Nb3Ge2(100) surface [P4/mbm], 3.4 Å thick / optB88-vdW / vacuum work function 4.59 eV
IrBi2(001) surface [C2/m], 11.7 Å thick / r²SCAN / vacuum work function 3.92 eV
Sr2PdCuAs2(11-20) surface [P-6m2], 4.2 Å thick / r2SCAN+rVV10 / vacuum work function 3.57 eV
VRh5, (010) film, about 11 Å thick / TM / vacuum work function 4.76 eV
MgVGe(100) surface [P4/nmm], 9.5 Å thick / r²SCAN / vacuum work function 4.37 eV
Mg2Rh(110) surface [I4/mmm], 6.7 Å thick / r2SCAN+rVV10 (remark: doubtful) / vacuum work function 4.12 eV
Ir2RhAl8, film, in (001) orientation,, ~11 Å thick, indexed on the ordered crystal's axes, outermost Al replaced by Ti / r²SCAN (remark: doubtful) / vacuum work function 4.43 eV
MnPt3Cu [Cmcm], (001) surface, 7.7 Å film / r2SCAN+rVV10 (remark: not the ground state) / vacuum work function 5.03 eV